DFT results

r2SCAN predicts that the (010) facet of CaMg₂Ga₂N₄ (Cm, No. 8) (top layer CaMg₂Ga₂N₄, then CaMg₂Ga₂N₄) has an energy of occupied surface states above the valence band maximum of 0.42 eV, an E_CBM − E_SS (lowest unoccupied surface state) of 0.20 eV and a mean in-plane tensile surface stress of 0.5 N/m.